Computed values

Formula; Space group; Case; Method; Remark; Spring constant along the P–Si axis for each of the 2 nearest Si atoms [eV/Å²]; P–Si bond-stretching force constant k (3rd closest Si atom) [eV/Å²]
β-trisilicon tetranitride; P6_3/m; P_N, 6h N site, charge +1, 1 unpaired electron; PBEsol; "its small supercell probably lowers the symmetry; rough, as an atom is too loosely held to be harmonic"; 16.7; 10.5